{"formula": "CaCm2S4", "sg": "I-42d", "xc": "r2SCAN + spin-orbit coupling", "magnetic anisotropy energy density [MJ/m³]": -2.84, "magnetocrystalline anisotropy (MCA) [meV per magnetic atom]": -1.4}
{"formula": "FeSbO2F2", "sg": "C2/c", "xc": "r2SCAN + spin-orbit coupling", "magnetic anisotropy energy density [MJ/m³]": 0.12, "magnetocrystalline anisotropy (MCA) [meV per magnetic atom]": 0.059}
{"formula": "VFe4Pd5", "sg": "P4/mmm", "xc": "r2SCAN + spin-orbit coupling", "magnetic anisotropy energy density [MJ/m³]": 0.14, "magnetocrystalline anisotropy (MCA) [meV per magnetic atom]": 0.030}
{"formula": "Al2IrNiMn4", "sg": "P-4m2", "xc": "r2SCAN + spin-orbit coupling", "magnetic anisotropy energy density [MJ/m³]": -2.30, "magnetocrystalline anisotropy (MCA) [meV per magnetic atom]": -0.38}
{"formula": "V6MnRu", "sg": "Amm2", "xc": "r2SCAN + spin-orbit coupling", "magnetic anisotropy energy density [MJ/m³]": 0.0070, "magnetocrystalline anisotropy (MCA) [meV per magnetic atom]": 0.0045}
{"formula": "WFePd6", "sg": "P4/mmm", "xc": "r2SCAN + spin-orbit coupling", "magnetic anisotropy energy density [MJ/m³]": 0.022, "magnetocrystalline anisotropy (MCA) [meV per magnetic atom]": 0.016}
{"formula": "In2Rh4CrMg", "sg": "P4/mmm", "xc": "r2SCAN + spin-orbit coupling", "magnetic anisotropy energy density [MJ/m³]": 0.65, "magnetocrystalline anisotropy (MCA) [meV per magnetic atom]": 0.50}
{"formula": "PdRh9Fe2", "sg": "P4/mmm", "xc": "r2SCAN + spin-orbit coupling", "magnetic anisotropy energy density [MJ/m³]": -0.37, "magnetocrystalline anisotropy (MCA) [meV per magnetic atom]": -0.19}
{"formula": "RhNiFe14", "sg": "Cmmm", "xc": "r2SCAN + spin-orbit coupling", "magnetic anisotropy energy density [MJ/m³]": 0.058, "magnetocrystalline anisotropy (MCA) [meV per magnetic atom]": 0.0046, "μ₀H_K [T]": 0.061, "magnetic hardness parameter √(K/(μ₀M_s²))": 0.11, "theoretical maximum energy product [kJ/m³]": 114}
{"formula": "TcSrO3", "sg": "Imma", "xc": "r2SCAN + spin-orbit coupling", "magnetic anisotropy energy density [MJ/m³]": 0.34, "magnetocrystalline anisotropy (MCA) [meV per magnetic atom]": 0.13}
{"formula": "SnRhNiMn", "sg": "I-4m2", "xc": "r2SCAN + spin-orbit coupling", "magnetic anisotropy energy density [MJ/m³]": -0.28, "magnetocrystalline anisotropy (MCA) [meV per magnetic atom]": -0.050}
{"formula": "TiVNi6", "sg": "P-6m2", "xc": "r2SCAN + spin-orbit coupling", "magnetic anisotropy energy density [MJ/m³]": -0.093, "magnetocrystalline anisotropy (MCA) [meV per magnetic atom]": -0.052}